Computed values

| compound | symmetry | method | magnetic moment per atom [Bohr magnetons per atom] | experiment |
|---|---|---|---|---|
| FeCr2O4 | Fd-3m | r2SCAN+rVV10 | 0.29 | saturation moment per atom 0.12 μB (spinel, 4.2 K, at 10 kOe) |